Simulation summary

According to r2SCAN+rVV10, SrGaSbO (Pnma) has a volume of 25 Å^3/atom.
At the r2SCAN+rVV10 level, Sm3Au3Sb4 (I-43d) shows a volumetric mass density of 10.32 g cm⁻³ and a decomposition energy ΔEd (compound minus competing phases) of -59 meV per atom.
According to r2SCAN, the v_Mg^{×} defect in MgIrZn (Imma) has a total magnetic moment change ΔM upon vacancy formation of 0.17 μB.
According to r2SCAN+U, the (1 2 -1) facet of Cu3TiO4 (P-1) (on: cation) (remark: with the H2O split) has an adsorption energy E_ads of H2O on a surface metal or metalloid cation of -0.93 eV and a cation-site adsorption energy of CO relative to that of H2O of 0.40 eV.
According to DD-r2SCANH with spin-orbit coupling, As6S5 (P1) has a calculated bandgap of 2.5 eV.
According to r2SCAN, Na3LiMo6Se8 (P-1) has a calculated bandgap of 1.2 eV.
According to r2SCAN, Ag4Hg4V3O12(AsO4) (Cmc21) has a volume of 14 Å^3/atom.
According to HSE06, ordered HfGe0.5Si0.5O4 (P-1) has a calculated smallest direct gap of 6.48 eV and a calculated Eg (with SOC) of 6.32 eV.
According to HSE06 with spin-orbit coupling where it matters, over all directions, scheelite-type YAsO4 (I4_1/a) has a CBM effective mass of 0.49 mₑ.
According to r2SCAN, Ca2IrSi3 (P6/mmm) has a net magnetization of 0.0 μ_B/atom.
According to HSEsol, Li6TlPb8Cl24 (C2) has a calculated Eg (with SOC) of 2.65 eV, a volumetric mass density of 4.29 g cm⁻³ and a decomposition energy ΔEd (compound minus competing phases) of 63 meV per atom.
At the a learned potential, on slabs that it relaxed and DFT didn't level, ScV2O4 (I41/amd) shows an average surface energy of the equilibrium crystal shape from slabs relaxed with a machine-learned potential rather than DFT of 1.27 J/m², an area fraction of the dominant facet family in the Wulff shape (MLIP-relaxed slabs, no DFT relaxation) of 62 %, a flatness of the Wulff polyhedron based on surface slabs relaxed only with a machine-learned force field of 1.02, an equilibrium crystal shape (ECS) elongation from MLFF-relaxed slabs without DFT relaxation of 1 and an ECS sphericity from MLFF-relaxed slabs without DFT relaxation of 0.83.
At the r2SCAN level, NiTi7O16 (P2/c) shows a volumetric mass density of 4.03 g cm⁻³ and a cohesive energy per atom of 6.42 eV/atom.
According to r2SCAN+rVV10, ZrMoN (P4/nmm) has a volume of 13 Å^3/atom.
According to HSE06, Cs2ZnTe2 (Ibam) has a calculated bandgap of 3.0 eV.
At the r2SCAN level, TiSn4Ge3O12 (R-3) shows a formation enthalpy of -1.9 eV/atom.